Simulation summary

## SiO₂ (010) surface (space group Pna2₁, No. 33), film 14.1 angstroms in thickness
HSE06@PBE results
EA: 3.71 eV
experimental value: SiO2 (amorphous): electron affinity = 0.9 eV (300 K, approximate)

## PbI2 (space group P42/mnm), (001) surface, 7.1 Å film
DFT-LDA results
VBM depth below vacuum: 5.86 eV

## TiW (001) surface (space group P2₁/m, No. 11), film 20.5 angstroms in thickness
r2SCAN meta-GGA results
DOS near EF (about ±0.2 eV): 1.199 states/eV per atom

## GeSi₂ (space group P3m1, No. 156), germanium-site aluminum (site 2 of 2), 1 in every 8 substituted
DFT (PBE) results
remark: doubtful
net magnetic moment of the simulation cell (spin only): 0.196 μB
largest local magnetic moment (spin contribution): 0.012 μB

## ordered InAs₀.₅P₀.₂₅Sb₀.₂₅ (space group I4̄, No. 82)
MACE-MPA-0 (machine-learned potential) results
K0: 51 GPa

## HfRe₂ (space group P6₃/mmc, No. 194)
r2SCAN meta-GGA results
DOS near EF (about ±0.4 eV): 0.774 states/eV per atom

## GaPO4 (space group I-4), (100) surface, 4.9 Å film
DFT (PBEsol) results
EA: 5.21 eV

## Si₆GeCSn₄ (space group C2, No. 5)
r2SCAN meta-GGA results
remark: doubtful: it includes the strain energy of another functional's geometry
mixing energy relative to Si₃GeSn₂ and Si₃CSn₂ in the Imm2 structure: -25.20 meV per atom

## ordered Ga₀.₅Al₀.₅Sb (112̄0) surface (space group P3m1, No. 156), film 11.0 angstroms in thickness
PBE0@PBE results
VBM depth below vacuum: 5.46 eV

## ordered Hg₀.₅Zn₀.₅O (110) surface (space group Cmmm, No. 65), film 18.3 angstroms in thickness
r2SCAN meta-GGA results
remark: doubtful: it includes the strain energy of another functional's geometry
surface energy σ: 0.35 J m⁻²

## hexagonal CdTe (101̄0) surface (space group P6₃mc, No. 186), film 11.8 angstroms in thickness
HSE06@PBE results
VBM depth below vacuum: 5.60 eV
experimental value: CdTe (F-43m): ionisation energy = 5.7 eV

## ordered PbSe₀.₅Te₀.₅ (space group P4mm, No. 99), neutral lead vacancy (next to 4 Se and 2 Te), 32-atom cell, chemical potentials of the pure elements
rSCAN results
remark: doubtful: it includes the strain energy of another functional's geometry
E_form: 2.45 eV

## RuIr (101̄0) surface (space group P3̄m1, No. 164), film 9.4 angstroms in thickness
LDA (VWN) results
DOS near EF (about ±0.2 eV): 1.321 states/eV per atom

## Li2Ca (space group Fd-3m)
DFT-LDA results
DOS near EF (about ±0.4 eV): 0.796 states/eV per atom

## Ta₂NbWAl₁₂ (space group Pmmm, No. 47), neutral tantalum vacancy, 32-atom cell, chemical potentials of the pure elements
DFT (PBE) results
remark: doubtful: it includes the strain energy of another functional's geometry
E_form: 1.70 eV

## NbMoSe₄ (space group P6̄m2, No. 187), molybdenum-site tungsten, 1 in every 4 substituted
r2SCAN+D3(BJ) results
DOS near EF (about ±0.4 eV): 0.375 states/eV per atom

## Hf2ZrSe3Te3, sheet
DFT (PBEsol) results
lattice parameter a: 3.759 Å
lattice parameter b: 19.84 Å
z_max − z_min of the atomic positions: 3.675 Å

## TiO₂(B) (space group C2/m, No. 12), (110) facet, film 10.7 angstroms in thickness
DFT (PBE) results
theoretical energy gap: 2.78 eV
experimental value: TiO2 (TiO2 (B), C2/m): band gap = 3.0 eV (n-type)

## simple cubic Ge (space group Pm-3m), (001) surface, 10.8 Å film
RPBE results
remark: doubtful: it includes the strain energy of another functional's geometry
surface energy σ: 0.30 J m⁻²
experimental value: Ge (Fd-3m): surface energy = 1.06 J/m² ({111} implied)

## ordered Hf₀.₅Ti₀.₅GeO₄ (space group P1̄, No. 2)
MACE-MPA-0+D3(BJ) (machine-learned potential) results
formation energy: -2.64 eV atom⁻¹

## Cu₃SnO₄, two-dimensional crystal
PBE+D3 results
remark: doubtful
work function: 4.69 eV

## SnSSe (space group P3̄m1, No. 164), two-dimensional crystal, 2-layer
PBE+D3(BJ) results
cleavage energy Ecl: 0.36 J m⁻²

## Ag₃Sb (100) surface (space group Pmmn, No. 59), film 12.0 angstroms in thickness
DFT (PBE) results
work function: 4.46 eV

## Hf₂ZrS₄Se₂ (space group C2/m, No. 12), selenium-site arsenic, with 25% arsenic
DFT-LDA results
theoretical ε(lowest unoccupied) − ε(highest occupied): 0.000 eV

## Ti₄CN (space group I4̄m2, No. 119), nitrogen-site boron, 1 in every 5 substituted
DFT (PBEsol) results
lattice parameter a: 4.186 Å
unit-cell parameter c: 8.798 Å
mean dopant-site bond length (CN = 6): 2.149 Å
ΔV_atom/V_atom: 1.286 %

## MgCuP (space group Pnma), Cd substituting for Cu, 1 in 8
PET-OMat-S (machine-learned potential) results
ΔE_sub: 1.43 eV

## Ni₂MgSn (110) surface (space group Fm3̄m, No. 225), film 8.6 angstroms in thickness
DFT (PBE) results
remark: doubtful: it includes the strain energy of another functional's geometry
surface energy σ: 0.92 J m⁻²

## InGaSe2 (space group P-3m1)
HSE06@PBE results
theoretical energy gap: 1.08 eV

## ScAlO3 (space group R32)
r2SCAN meta-GGA results
lattice parameter a: 5.075 Å
unit-cell parameter c: 13.58 Å

## L10 NiZn
DFT (PBE) results
formation energy: -0.25 eV atom⁻¹

## Sn₃PbO₄, two-dimensional crystal
r2SCAN+rVV10 results
remark: doubtful
EA: 2.66 eV

## FeBiI (space group Pmn21), (100) surface, 3.7 Å film
DFT (PBEsol) results
DOS near EF (about ±0.2 eV): 0.980 states/eV per atom
degree of spin polarisation around EF: -64.62 %
largest local magnetic moment (spin contribution): 2.187 μB